DFT results

Formula	Space group	Functional	Result
AlScO3	P2_1/m	DFT-LDA	lowest optical phonon at the zone centre (negative if imaginary) 124.3 cm⁻¹
CdSiPBi	I2_12_12_1	DFT-LDA	volume 25.5 Å³ per atom